First-principles data

Hf2CrZn intermetallic (P4/mmm), at the lattice parameters of Ti2CrZn by MS-PBEl => calculated band gap 0.00 eV
SrPd2ZnAl intermetallic (I-4m2) by DFT-LDA => volume 18.8 Å³/atom